First-principles data

| Formula | Theory | Result |
|---|---|---|
| Bi–diamond(001) interface | r²SCAN | interface energy 4.64 J/m² |
| AlPSb (Sb fraction 0.5)/HgMgSe (Hg fraction 0.375) heterojunction, coherently strained to (110)-oriented InP | HSE06 + spin-orbit coupling | hole barrier from AlP₀.₅Sb₀.₅ into Hg₀.₃₇₅Mg₀.₆₂₅Se 0.949 eV; theoretical E_g(AlP₀.₅Sb₀.₅) 1.453 eV; theoretical E_g(Hg₀.₃₇₅Mg₀.₆₂₅Se) 1.684 eV |